DFT (r2SCAN) gives tetragonal TlAlPo2 (I4/mcm) a formation energy of -0.4 eV/atom.
hybrid DFT (HSE06) gives Pt5Zn (P4/mmm) a formation energy of -0.3 eV/atom.